Calculated properties

In3BP2Sb2 [Cm, No. 8] by r2SCAN meta-GGA → mean distance from the B site to its 4 nearest neighbours 2.294 Å
B3AlP3Sb [Cm] by HSE06 hybrid DFT → mean distance from the B site to its 4 nearest neighbours 2.092 Å